First-principles data

Q: What does optPBE-vdW give for rhombohedral graphite (C) in R-3m (at 3 GPa)?
A: The lowest zone-center optical phonon frequency (negative if imaginary) is 849.1 cm^-1.